Simulation summary

Q: What does DFT-r2SCAN give for Rb7NaZn2O6 [P-1]?
A: The mean Bader charge (Rb) is 0.79 e, the mean Bader charge (Na) is 0.85 e, the mean Bader charge (Zn) is 1.03 e and the mean Bader charge (O) is -1.41 e.

Task: estimate the DFT-r2SCAN result for Fe2AlGe [Fm-3m].
Answer: colour CIELAB (L*) 76, colour CIELAB (a*) -1, colour CIELAB (b*) 5 and colour CIELAB (C*) 5

Q: What does r2SCAN+rVV10 give for Ba2Au3InBi4 [P-4m2]?
A: The electrons per atom (filled shells, Ba 5p) is 6.0, the band centre from the Fermi level (filled shells, Ba 5p) is -14.46 eV, the electrons per atom (filled shells, Au 5d) is 9.7, the band centre from the Fermi level (filled shells, Au 5d) is -4.72 eV, the electrons per atom (filled shells, In 5s) is 1.4 and the band centre from the Fermi level (filled shells, In 5s) is -5.36 eV.

Task: estimate the DFT-r2SCAN result for ScNi2Ge2Si [I4/mmm].
Answer: absorption of a small sphere in water (400 to 700 nm) 14 μm²/μm³ and absorption of a small sphere in water (700 to 1350 nm) 6.6 μm²/μm³

Q: What does DFT-r2SCAN give for V6Ga7 [Cm]?
A: The electrons per atom (filled shells, V 3d) is 4.0, the band centre from the Fermi level (filled shells, V 3d) is -1.71 eV, the electrons per atom (filled shells, Ga 4s) is 1.1, the band centre from the Fermi level (filled shells, Ga 4s) is -6.69 eV, the electrons per atom (filled shells, Ga 4p) is 2.2 and the band centre from the Fermi level (filled shells, Ga 4p) is -3.84 eV.

Task: estimate the DFT-r2SCAN result for SrLaNi4Si2 [P-6m2].
Answer: shear modulus 40.3 GPa, Young's modulus 106 GPa, Poisson ratio 0.32, density 6.01 g/cm³, hydrostatic bulk modulus 94.0 GPa and universal anisotropy index 2.0

Q: What does DFT-r2SCAN give for YFeIn [C2/m]?
A: The mean spins with what they induce (Fe) is 2.04 μB.

Task: estimate the DFT-r2SCAN result for Nb5GeB2 [I4/mcm] (remark: metallic, and in good metals electrons carry most of the heat).
Answer: bulk over shear modulus 1.48, longitudinal sound speed 7.23 km/s, transverse sound speed 4.31 km/s, mean sound speed 4.77 km/s, Debye temperature 584 K and minimum lattice thermal conductivity 1.5 W/(m K)